MgPdF$_6$ (P-31c) by r2SCAN => ω$_{LO}$,max 676 1/cm
ordered Cd$_{0.5}$Zn$_{0.5}$S (Pna2$_1$) by r2SCAN => ω$_{LO}$,max 331 1/cm
CaLaFeMoO$_6$ (Pc) by r²SCAN+U and HSE06 => ω$_{LO}$,max 710 1/cm
NASICON-type MnTi$_4$(PO$_4$)$_6$ by r²SCAN+U and HSE06 => ω$_{LO}$,max 1283 1/cm
ordered Ba$_{0.75}$Sr$_{0.25}$O (Cmmm) by r2SCAN => ω$_{LO}$,max 423 1/cm
BiAlS3 (P21/c) by r²SCAN and r²SCAN+rVV10 => ω$_{LO}$,max 461 1/cm
BaGe(AsO$_4$)$_2$ (C2/m) by r2SCAN => ω$_{LO}$,max 965 1/cm
Sr$_2$CrWO$_6$ (P2$_1$/c) by r²SCAN+U and HSE06 => ω$_{LO}$,max 764 1/cm
KPrF$_4$ (Pnma) by r2SCAN => ω$_{LO}$,max 428 1/cm
B-type promethium(III) oxide by r2SCAN => ω$_{LO}$,max 601 1/cm
BiMg2ZrO6 (R3) by r²SCAN and HSE06 => ω$_{LO}$,max 670 1/cm
ordered Mg$_{0.25}$Zn$_{0.75}$WO$_4$ (P2) by r2SCAN => ω$_{LO}$,max 912 1/cm
K$_2$NaGaAs$_2$ (Ibam) by r²SCAN and r²SCAN+rVV10 => ω$_{LO}$,max 233 1/cm
Ba$_2$WN$_3$ (P-1) by r2SCAN => ω$_{LO}$,max 882 1/cm
α-ZrI2 (P21/m) by r²SCAN and r²SCAN+rVV10 => ω$_{LO}$,max 226 1/cm
yttrium calcium oxyborate (Cm) by r2SCAN => ω$_{LO}$,max 1364 1/cm
inverse perovskite Ba$_3$GeO (Pnma) by r²SCAN and r²SCAN+rVV10 => ω$_{LO}$,max 306 1/cm
ordered Cd$_{0.5}$Zn$_{0.5}$Se$_{0.5}$S$_{0.5}$ (R3m) by r2SCAN => ω$_{LO}$,max 303 1/cm
Rb$_2$SeCl$_6$ (Fm-3m) by r²SCAN and r²SCAN+rVV10 => ω$_{LO}$,max 321 1/cm
Cs$_2$Hg$_3$Se$_4$ (Ibam) by r²SCAN and r²SCAN+rVV10 => ω$_{LO}$,max 245 1/cm
VO3 (C2/m) by r²SCAN+rVV10 and HSE06 => ω$_{LO}$,max 1137 1/cm
SrZnF6 (P-1) by r²SCAN and HSE06 => ω$_{LO}$,max 508 1/cm
iron thiogallate (I-42m) by r²SCAN and HSE06 => ω$_{LO}$,max 399 1/cm
SrP3 (C2/m) by r2SCAN => ω$_{LO}$,max 442 1/cm